Computed values

With spin-polarized r2SCAN+rVV10 on geometries relaxed without spin, we obtain for a shorted capacitor of polar (Pca21) Hf0.5Zr0.5O2 (001) between Mo(110) electrodes (8 cation planes thick, ordered alloy, bcc Mo strained to fit the film, abrupt single-domain model, polarization counted from cubic fluorite, with Mo in place of all the outermost cations and 1 O added for each outermost cation at its top interface) (remark: not checked against measurements; an energy is sensitive to spin) a net energy change on reversing the polarization from down to up of -1.03 J/m2. Calculations on a shorted capacitor of polar (Pca21) Hf0.5Zr0.5O2 (001) between O-ended IrO2(100) electrodes (8 cation planes thick, ordered alloy, rutile IrO2 strained to fit the film, abrupt single-domain model, polarization counted from cubic fluorite, with 1/2 O removed and 1/2 F added for each outermost cation at its top interface) with PBEsol with a finer k-mesh on r2SCAN+rVV10 geometries (remark: not checked against measurements; an electrode reconstructed) yield a net energy change on reversing the polarization from down to up of 0.28 J/m2. With PBEsol with a finer k-mesh on r2SCAN+rVV10 geometries, we obtain for (111)-oriented polar orthorhombic HfO$_{2}$ (space group Pca2_1) between short-circuited (0001)-oriented ruthenium electrodes (6 cation planes thick, hcp Ru strained to fit the film, abrupt single-domain model, polarization counted from cubic fluorite, with 1/2 O removed and 1/2 N added for each outermost cation at its top interface) (remark: not checked against measurements) a net energy change on reversing the polarization from down to up of -0.21 J/m2. With RPBE on r2SCAN+rVV10 geometries, we obtain for the Pt(111)/Pca2_1-Hf$_{0.5}$Zr$_{0.5}$O$_{2}$(111)/Pt(111) junction in short circuit (6 cation planes thick, ordered alloy, fcc Pt strained to fit the film, abrupt single-domain model, polarization counted from cubic fluorite, with 1 O added for each outermost cation at its top interface) (remark: not checked against measurements; an electrode reconstructed; an energy is sensitive to the k-mesh) a net energy change on reversing the polarization from down to up of -0.26 J/m2.